DFT results

compound	symmetry	functional	result
orthorhombic TiTa2Nb2B6	#65	DFT (r2SCAN)	EFG Vzz (Ti) -2.10 ×10²¹ V/m²; asymmetry parameter of the electric field gradient at Ti 0.80; absolute value of the nuclear quadrupole coupling constant of titanium 12.5 MHz; highest nuclear quadrupole resonance frequency of titanium 2.50 MHz; EFG Vzz (Ta) 5.77 ×10²¹ V/m²; asymmetry parameter of the electric field gradient at Ta 0.89
orthorhombic GaSnO(BO3)	#62	DFT (r2SCAN)	effective hole mass along the crystallographic c axis 1.0 m0; hole effective mass along b 2.8 m0; mh* (∥ a) 2.8 m0